First-principles data

Q: What does r²SCAN give for a two-dimensional crystal of Ga2SeTe2 (remark: doubtful)?
A: The vacuum work function is 5.6 eV.

Task: estimate the r²SCAN result for a two-dimensional crystal of InSbTe3.
Answer: vacuum work function 5.1 eV

Q: What does GGA-PBEsol give for a sheet of VTe2?
A: The vacuum work function is 5.0 eV.

Q: What does r²SCAN give for a two-dimensional crystal of Nb2MoReSeS7 (under an in-plane biaxial strain of -1.5%) (remark: doubtful)?
A: The vacuum work function is 5.5 eV.